Simulation summary

formula	symmetry	system	theory	remark	result
bare RuAl (110) substrate	-	Co atom (in C10H8Co; bonded to 10 C, and to Ru of the surface) of reacted CoCp2 (split into C10H8Co (on Ru) and 2 × H (on Ru)), adsorbed at a surface density of 1.00 × 10¹⁴ per cm²	r²SCAN+rVV10	other products may be lower	smallest bond length d(Co–C) 2.03 Å; longest Co–C bond length 2.17 Å; r(Co_ads–Ru_surf) 2.85 Å; height above the topmost non-hydrogen atom of the adsorbate-free surface 3.2 Å
clean monoclinic HfO2(-111) slab	-	B atom (bonded to 4 H and B; one of 2 alike) of intact adsorbed B2H6, adsorbed at a surface density of 0.76 × 10¹⁴ per cm²	PBEsol ΔSCF on r²SCAN+rVV10 geometries	its lab check passed, but had no case like this; at best metastable, as a reacted form is lower	BE(B 1s) relative to E_vac of the surface prior to adsorption (single-line experimental calibration) 196.14 eV
one Cr atom on free-standing monolayer h-BN with a single B vacancy	-	where it lands, in a periodic sheet of 71 atoms	HSE06+rVV10 on r²SCAN+rVV10 geometries	-	E_HOMO vs. vacuum level on the side with the atom -5.90 eV; lowest unoccupied level relative to vacuum on the atom side -1.81 eV
an O vacancy in a stack of amorphous Al2O3 between Mo(110) electrodes with 6.2 more O per nm²	-	7.5 Å from the electrode's outer plane at interface 2, in the amorphous Al2O3, at a site bonded to 3 Al, 8.9×10¹³ per cm²	LAK	one site in one model; includes a wider rearrangement of the stack; a lone defect's would differ; not checked against measurements	ΔEf at the gate-electrode Fermi level, O2 molecules as reference 6.81 eV; oxygen scavenging energy of this site, with the O ending as an interstitial in the electrode interior (negative = favorable) 5.79 eV; reaction energy for moving this site's oxygen atom to the nearer interface (negative = exothermic) 2.75 eV
Mo2N	I4_1/amd, #141	interstitial Si diffusion	HSE06 on r²SCAN geometries	not checked against measurements; the host's order may not be its lowest; the perfect host can distort, which makes this less sure; a lower, rearranged form of the interstitial may be missing; a lower, disordered structure isn't counted; a hybrid on so coarse a k-mesh is unreliable in a metal	Em in the (001) plane 1.69 eV
a-In-Zn-O (cation ratio In:Zn = 1:2)	-	In atom (bonded to 6 O at 2.07 to 2.46 Å), quenched structure 2, no defects	LAK on r²SCAN geometries	such values missed their lab check, which had only other elements; a learned potential made the glass	C_Q(¹¹⁵In) -219 MHz
gas-phase reaction InH3 + H2S → InH2(SH) + H2	-	-	CCSD(T)//PBE0-D3(BJ)	not checked against measurements	enthalpy of reaction at 298 K -85.2 kJ/mol
an extra Ru atom in amorphous SiOₓ with x = 1.5	-	charge -1, mean over cells' lowest sites	DFT (r2SCAN)	the glass is a bond-switching model	net magnetic moment (spin) 1 μ_B